First-principles data

Calculations on As2MgSn (space group R3m) (+3% uniaxial strain along [0001]) with GGA-PBE yield a volume per atom of 29.2 A^3/atom. Calculations on Ge2SbGaTe5 (space group P3m1) (+0.8% biaxial strain in the (0001) plane) with rev-vdW-DF2 yield a volume per atom of 28.6 A^3/atom. With GGA-PBE, we obtain for CoNi3Si8 (space group R-3m) (+2% uniaxial strain along [100]) a D(E) averaged from about 0.4 eV below to about 0.4 eV above E_F of 0.209 states/eV per atom. With PET-OMAD-S (machine-learned potential), we obtain for Al3As2P (space group P3m1) (on the lattice of Ga3PAs2) a bulk modulus B_0 of 76 GPa. With r²SCAN, we obtain for LaSc3N4 (space group Cmmm) a volume per atom of 13.2 A^3/atom. With GGA-PBEsol, we obtain for C3NV4 (space group Pm-3m) (on the lattice of Ti4C3N) a D(E) averaged from about 0.2 eV below to about 0.2 eV above E_F of 0.703 states/eV per atom and a highest spin magnetic moment among all atomic sites of 0.000 μB. Calculations on AsGa4N3 (space group Pmm2) (+2.25% shear strain between [010] and [100]) with PET-OMat-S (machine-learned potential) yield a strain energy of 1.200 meV/atom and a shearing stress (τ) of 1.183 GPa. With GW (G0W0 from PBE), we obtain for HfO4Zr (space group Pmmn) (+1.6% biaxial strain in the (001) plane) a theoretical energy band gap of 5.43 eV. Calculations on InGaAlN3 (space group Imm2) with revPBE (remark: doubtful) yield an electron band mass of 0.26 m_e. In experiments on YAlO3 (perovskite, Pnma), the formation enthalpy is -1813.4 kJ/mol (298 K). With GGA-PBEsol, we obtain for cubic perovskite YAlO3 (space group Pm-3m) (remark: doubtful: it includes the strain energy of another functional's geometry) a heat of formation of -3.40 eV atom⁻¹. Calculations on Ca2CdCuS4 (space group P4/mmm) with PET-OMAD-S (machine-learned potential) yield a volume per atom of 19.9 A^3/atom. Calculations on InIr4LiO8 (space group F-43m) (-2% biaxial strain in the (001) plane) with PET-MAD-S 1.6 (machine-learned potential) yield a strain energy of 5.424 meV/atom and an average in-plane stress (tensile positive) of -3.615 GPa. With GGA-PBEsol, we obtain for IrSi4Ti3 (space group Pm) an a of 4.898 Å, a b lattice parameter of 3.765 Å, a c lattice constant of 6.136 Å, a calculated density of 6.578 g/cm3, an avg. NN distance r_NN of 2.473 Å and a lattice parameter β (conventional cell) of 91.58 degrees. Calculations on an atomically thin sheet of MoS6TiW (-0.5% uniaxial strain in its plane, at right angles to a shortest lattice vector) with GGA-PBE yield a strain energy of 0.294 meV/atom and a 2D uniaxial stress σ (positive in tension) of -0.558 N/m. Calculations on Mo3NbS6Se2 (space group P3m1) with r2SCAN+D3(BJ)-ATM yield a D(E) averaged from about 0.4 eV below to about 0.4 eV above E_F of 0.191 states/eV per atom. With GGA-PBE, we obtain for an atomically thin sheet of Sb4Se3Te3 (+0.75% uniaxial strain along a shortest lattice vector) a strain energy of 0.315 meV/atom and a 2D uniaxial stress σ (positive in tension) of 0.457 N/m.